Calculated properties

RPBE predicts that grain boundary diffusion of C in bcc W along the Σ5(310)[001] symmetric tilt boundary (remark: the same calculation in r2SCAN missed its lab check) has an interstitial C Em ∥ [001] of 1.79 eV and an interstitial C Em ∥ [13̄0] of 1.83 eV.
GGA-PBEsol gives Zr-doped layered hexagonal AlN with charge-compensating cation vacancies (Zr on 6.25%, vacancies on 2.08% of cation sites), layers held flat (wz (0001) in-plane lattice, ε∥ = -3%, 1 SQS, Al₄₄Zr₃N₄₈) (remark: not checked against measurements) an energy difference from the wurtzite film, E − E_film(wurtzite) of 510.5 meV per formula unit.
r²SCAN+rVV10 predicts that the band of the Si-O stretch of OH bonded to Si (one mode per cell) at the reacting site after the step O-H* + Ir(EtCp)(cod) → O-Ir(cod)* + EtCpH (cod = 1,5-cyclooctadiene) on α-cristobalite SiO2(101) with 4.9 single silanols per nm² (1.6 nm² cell) (remark: not checked against measurements; the product may have lower forms) has an IR intensity per cell with the field normal to the surface of 48 km/mol.
optB86b-vdW on r²SCAN geometries gives Ta migration by the vacancy mechanism in RuTi [Pm-3m] (starting from Ta on Ru's site and a vacancy of Ru, whose lowest pair has Ta moved to Ti's site) (remark: the same calculation in r2SCAN missed its lab check; an upper bound) an activation energy of diffusion at a fixed vacancy concentration of 4.09 eV.
PBEsol ΔSCF on r²SCAN+rVV10 geometries predicts that a C atom (in C4H10AlO; bonded to 3 H and C; one of 2 alike) of the adsorbed product of the step O-H* + AlMe2(OiPr) → O-AlMe(OiPr)* + CH4 on surface-hydroxylated anatase TiO₂(001) (4.7 OH_t/nm²) (surface coverage 0.78 nm⁻²) (remark: its lab check passed, but had no case like this; the real surface's full reconstruction is left out; the product may have lower forms) has a C 1s BE (vs. E_vac of the adsorbate-free surface, one-point calibration to experiment) of 289.93 eV.
HSE06 hybrid DFT gives the Sn–vacancy pair in carbon [Fd3̄m] (charge -1, spin 1/2, about C2h symmetry, nucleus: C with 4 C at 1.54 to 1.55 Å, 2.41 Å from the atom with the most spin, mean of 4 alike) a ¹³C isotropic hyperfine parameter a_iso of 10.5 MHz, a ¹³C anisotropic hyperfine parameter b (A∥ = a + 2b) of 1.78 MHz, a spin density integrated over the atom's Voronoi cell of 0.013 electrons, a net s-electron spin within the atom's projector augmented-wave sphere of 0.002 electrons and a spin-up minus spin-down p occupation in the atom's PAW sphere of 0.009 electrons.
r2SCAN meta-GGA predicts that an O atom (bonded to 3 Ga; 3.71 Å from the defect) at an O vacancy holding one H (charge +1; as H on metal; the missing O was bonded to 3 Ga; nearest metals Ga at 1.6 Å, Ga at 2.7 Å, Ga at 3.2 Å, Ga at 3.4 Å and Zn at 3.4 Å) in amorphous Ga-Zn-O with Ga:Zn = 2:1 (remark: such values missed their lab check; a learned potential made the glass) has a ¹⁷O quadrupole coupling C_Q (eQV_zz/h) of 5.89 MHz and an electric-field-gradient (EFG) asymmetry η of 0.47.
transition-state theory on RPBE with r²SCAN+rVV10's prefactor predicts that an isolated Zn adatom at the A-type step (square microfacet) of Au(111) (remark: the same calculation in r2SCAN+rVV10 missed its lab check on barriers; the prefactor is assumed, and may be tenfold off; only a scale, as the barrier is under 3 kT) has an exchange rate per path for step descent at 25 °C of 1.9e+11 s⁻¹, an exchange rate per path for step descent at 100 °C of 3e+11 s⁻¹, an exchange rate per path for step descent at 250 °C of 5.1e+11 s⁻¹ and an exchange rate per path for step descent at 400 °C of 6.8e+11 s⁻¹.
DD-RSH-CAM gives substitutional Ti on the Ge site in ordered GeSe₀.₇₅S₀.₂₅ [P1̄] (ordered alloy, Wyckoff 2i, site coordination 1 S + 2 Se, d_avg = 2.53 Å) (remark: this method missed its lab check) a most positive thermodynamically stable charge state of 1 e and a minimum stable charge q_min of 0.00 e.
PBEsol + Landauer transport predicts that O at the Σ11 [11̄0] symmetric tilt grain boundary with (113) boundary plane in fcc Al (interstitial solute, areal density 2.52 nm⁻²) (remark: the same calculation in r2SCAN missed its lab check on pure metals' clean boundaries; may not be converged) has a change in specific resistance relative to the clean grain boundary of 0.099 fΩ m², a specific resistance (resistance × area) of 0.389 fΩ m², a mean reflection coefficient for electrons of 37.1 % and a G/A (Landauer) of 0.9532 ×10¹⁵ S/m².
ωB97M-V/C-PCM//B3LYP-D4 predicts that Y-O bond breaking by acid hydrolysis (H₃O⁺, aqueous) in the Y(OH)F(H₂O)-OY(OH)₂(H₂O) cluster model of Y₂O₃ (explicit solvation by 3 extra waters, 1 molar etchant, hydrolytic mechanism) (remark: this method missed its lab check; the change with temperature is unreliable; the metal has fewer neighbors than in many solids, so may react far more easily than its film; the metal may hold too few waters; ωB97M-V's barriers on metals are below measured ones; forms with a further bridge, which can be much lower, were left out) has a log10 of the Eyring rate constant per bond (s⁻¹) at 80 °C and 1 M etchant of 2.9 and a log10 of the Eyring rate constant per bond (s⁻¹) at 160 °C and 1 M etchant of 4.5.
r²SCAN+rVV10//rev-vdW-DF2 predicts that SiH₃Cl(ads) → SiH₂Cl(ads) + H(ads) on RhSi(011) (MnP structure, b < a < c), Si termination, Si precoverage 12.6 nm⁻² (1.58 nm² of surface per periodic cell) (remark: not checked against measurements; the search may have missed a lower arrangement of the layer) has a reaction energy at infinite separation of the adsorbed species of -0.95 eV.
RPBE//rev-vdW-DF2 gives dissociation of adsorbed CH₃N(CH₃)CH₂CH₂ into CH₃N(CH₃)CHCH₂* and H* on Al-terminated Ni₂Al₃(101̄1) (remark: not checked against measurements) a reaction energy at infinite separation of the adsorbed species of 0.02 eV.
rev-vdW-DF2 gives the elementary step CH₃CH₂OH* → CH₃CH₂O* + H* on O-covered Mo(110) with 10.7 preadsorbed O atoms per nm² (1.12 nm² of surface per periodic cell) (remark: the layer has a lower arrangement that the search missed) a r(O···H) of the scissile bond in the transition structure of 1.29 angstrom, a modulus of the imaginary harmonic frequency of the transition structure on a rigid slab of 1453 cm-1, a net charge on the adsorbate at the saddle point (Bader partitioning) of -0.30 e and a zero-point energy contribution to the forward activation barrier of -0.19 eV.
r2SCAN meta-GGA predicts that substitutional Cl on the S site paired with substitutional Na on the Zn site in zinc-blende ZnS (charge 0, atom: Na with 1 Cl at 2.55 Å and 3 S at 2.56 Å, part of the defect) has a Na Bader charge q (ground state) of 0.83 e.
HSE06 on r²SCAN+rVV10 geometries predicts that Ca:ZrO₂ in the antipolar Pbca phase, 6.25 cation% Ca, with compensating V_O on 3.12% of O sites (epitaxially strained to the (111) plane of the polar phase at 0% biaxial strain, in its own lowest-energy orientation, single Zr₃₀Ca₂O₆₂ SQS) (remark: not checked against measurements) has a computed band gap (counting any defect levels) of 5.10 eV.
r²SCAN+rVV10 gives an S vacancy plus H close to the interface between amorphous HfO₂ and a MoS₂ monolayer (d = 1.5 Å from interface 1 into ML MoS₂) (remark: one site in one model; a nearby site is lower; a lower state of another sort isn't counted; a broken-symmetry spin state; the passivant doesn't stay bonded at the defect; its depth differs with its charge; not checked against measurements) a binding energy (positive if bound) relative to interstitial H 0.2 Å into the amorphous HfO2 (Fermi level at the CBM of monolayer MoS2) of 0.31 eV.
r2SCAN meta-GGA predicts that a Ga atom (bonded to 4 O; to 5 O without the defect; 2.86 Å from the defect) at interstitial H (charge +1; as a hydroxyl; nearest metals Zn at 2.3 Å, Ga at 2.5 Å, Zn at 2.5 Å, In at 2.7 Å and Ga at 2.9 Å) in amorphous oxide with a metal composition of In:Ga:Zn = 2:1:2 (remark: such values missed their lab check; a learned potential made the glass; the sign means little, as η is near 1) has a ⁷¹Ga C_Q of 14.7 MHz and an electric-field-gradient (EFG) asymmetry η of 0.98.
r²SCAN ΔSCF on r²SCAN+rVV10 geometries predicts that a C atom (in C5H12CuSi; bonded to 3 H and Si; one of 3 alike) of the adsorbed product of the step O-H* + Cu(hfac)(vtms) → O-Cu(vtms)* + Hhfac (vtms = vinyltrimethylsilane) on hydroxylated monoclinic HfO2(-111), with 2.3 terminal OH and 2.3 bridging OH per nm² (coverage 0.76 per nm²) (remark: its lab check passed, but had no case like this; the product may have lower forms) has a C 1s BE (vs. E_vac of the adsorbate-free surface, one-point calibration to experiment) of 289.44 eV.
RPBE//r²SCAN+rVV10 predicts that the removal of one surface atom as SiF4(g) on Si(100)-(2×1), with one Br on each dimer atom, after replacing 6.8 Br per nm² by F (1.18 nm² cell) (remark: not checked against measurements; an upper bound) has a removal energy at the easiest site found, with any ligands taken from the surface of 3.32 eV.
PBE0-D3(BJ)/SMD//B3LYP-D4 predicts that the combined attack of H₃PO₄ and H₃O⁺ on a Si(CH₃)(NH₂)₂-NHSiH₃ cluster representing SiCN with Si–N bond rupture in aqueous medium (with 3 extra water molecules treated explicitly, 1 mol L⁻¹ preassembled etchant, via an associative pathway) (remark: this method missed its lab check; probably overstates the barrier, as another protonated group would leave first; ωB97M-V's Si-N barriers are far below those from measured etch rates) has a maximum Gibbs energy rise from the reactants or any minimum to a later transition state at 25 °C of 43.2 kJ/mol and a per-bond log10 TST rate (rate in s⁻¹) for 1 M preassociated etchant at T = 25 °C of 5.2.
r2SCAN meta-GGA gives an O vacancy holding one H (charge +1) in amorphous Ga-Zn-O with Ga:Zn = 1:5 (remark: not checked against measurements; a learned potential made the glass; with the core hole its sign may differ; some sites include a lasting rearrangement of the glass) a site-to-site 1σ variation in the initial-state O 1s CLS for 22 sites, each an average over O within 4 Å of the defect, relative to the same atoms without the defect of 0.13 eV.
HSE06 on r²SCAN geometries gives an O atom (bonded to 4 In; 3.77 Å from the defect) (the higher in coupling of 2 such) at an O vacancy with one H 4.3 Å away (charge -1; as H on metal; the missing O was bonded to 2 In and 1 Ga; the metals nearest to the vacant site are In at 1.8 Å, In at 2.0 Å, In at 2.2 Å, In at 2.3 Å and In at 3.8 Å) in amorphous In-Ga-O with In:Ga = 2:1 (remark: such values missed their lab check; a learned potential made the glass; it may ionize in a larger cell; metals trap two of the electrons, and in HSE06 such forms are almost never as stable as charge +1) a ¹⁷O quadrupole coupling C_Q (eQV_zz/h) of 1.50 MHz.
PBEsol on r²SCAN geometries gives the Te primary knock-on atom (PKA) in antimony telluride (Bi2Te3-type, 3 Sb nearest neighbours, 140 atoms, 0 K, lattice fixed at r2SCAN+rVV10, PKA launched about 3° off [0001̄], 121° away from a bonded neighbour, passing 2.2 Å from the Sb atom lying 4.8 Å ahead, one run with an 10.9 eV PKA) (remark: not checked against measurements) a stored energy E_stored of the displacement damage after structural relaxation of 2.39 eV.